Calculated properties

* tetragonal Sr$_{5}$Se$_{4}$Te (I4/m), substitutional As impurity at the Se site, 1-in-16 replacement: HSE06 calculated largest energy gap near the Fermi level 1.431 eV, calculated electronic gap between occupied and empty levels 1.022 eV, total magnetic moment per cell 1 Bohr magnetons
* Sc3In2AlN6 (P2/m), neutral N vacancy (next to 2 In and 4 Sc), 24-atom cell: HSE06 calculated largest energy gap near the Fermi level 0.615 eV, calculated electronic gap between occupied and empty levels 0.000 eV
* ZnSO4 (Pnma): evGW0@r2SCAN calculated largest energy gap near the Fermi level 7.697 eV, calculated electronic gap between occupied and empty levels 7.697 eV
* monoclinic lanthanum orthotantalate, substitutional Sn impurity at the Ta site, 1-in-4 replacement: B1WC calculated largest energy gap near the Fermi level 4.290 eV, calculated electronic gap between occupied and empty levels 0.000 eV, total magnetic moment per cell 1 Bohr magnetons, maximum local spin moment 0.218 Bohr magnetons
* Cs2ZnS2 (Ibam): r²SCAN calculated largest energy gap near the Fermi level 3.186 eV, calculated electronic gap between occupied and empty levels 3.186 eV
* rhombohedral zinc(II) selenide (R3m), substitutional Al impurity at the Zn site (site 1 of 3), 1-in-12 replacement: HSE06 calculated largest energy gap near the Fermi level 2.303 eV, calculated electronic gap between occupied and empty levels 0.000 eV; vs observed: undoped ZnSe (zincblende, F-43m): band gap = 2.7 eV (298 K)
* tetragonal In$_{2}$GaN$_{3}$ (P-4m2), neutral In vacancy (site 2 of 3), 48-atom supercell: r2SCANh calculated largest energy gap near the Fermi level 0.690 eV, calculated electronic gap between occupied and empty levels 0.690 eV, total magnetic moment per cell 3 Bohr magnetons, maximum local spin moment 0.750 Bohr magnetons
* orthorhombic AgGaSeTe (I2$_{1}$2$_{1}$2$_{1}$), substitutional As impurity at the Te site, 1-in-8 replacement: HSE06 calculated largest energy gap near the Fermi level 1.119 eV, calculated electronic gap between occupied and empty levels 0.000 eV
* CsK2CdF5 (Immm), neutral F vacancy (next to 2 Cd), 36-atom cell: r²SCAN calculated largest energy gap near the Fermi level 3.176 eV, calculated electronic gap between occupied and empty levels 0.842 eV
* tetragonal vanadium(III) oxyfluoride (P4$_{1}$2$_{1}$2): revPBE0 calculated largest energy gap near the Fermi level 3.314 eV, calculated electronic gap between occupied and empty levels 3.314 eV, maximum local spin moment 1.643 Bohr magnetons
* monoclinic Ga$_{2}$B$_{3}$N$_{5}$ (Cm): LDA calculated largest energy gap near the Fermi level 2.955 eV, calculated electronic gap between occupied and empty levels 2.955 eV
* hexagonal W$_{3}$MoS$_{6}$Se$_{2}$ (P-6m2), neutral antisite Se on the S sublattice (site 3 of 3), 36-atom supercell: HSEsol calculated largest energy gap near the Fermi level 0.740 eV, calculated electronic gap between occupied and empty levels 0.740 eV
* monoclinic ScIn$_{4}$Ga$_{3}$N$_{8}$ (Cm), substitutional Zn impurity at the In site (site 2 of 4), 1-in-8 replacement: HSE06 calculated largest energy gap near the Fermi level 1.635 eV, calculated electronic gap between occupied and empty levels 0.000 eV
* trigonal potassium sulphite (P-3m1): HSE06 calculated largest energy gap near the Fermi level 6.372 eV, calculated electronic gap between occupied and empty levels 6.372 eV
* monoclinic Hf$_{2}$Zr$_{2}$S$_{5}$Se$_{3}$ (Pm), neutral Se vacancy (site 3 of 3), 24-atom supercell: rev-vdW-DF2 (remark: doubtful: the moment doesn't fit the electron count, so bands are partly filled on this k-mesh) calculated largest energy gap near the Fermi level 0.443 eV, calculated electronic gap between occupied and empty levels 0.000 eV
* cubic tungsten dinitride (Fd-3m), substitutional vanadium impurity at the W site, x_V = 12.5%: HSE06 calculated largest energy gap near the Fermi level 1.027 eV, calculated electronic gap between occupied and empty levels 0.000 eV, maximum local spin moment 0.136 Bohr magnetons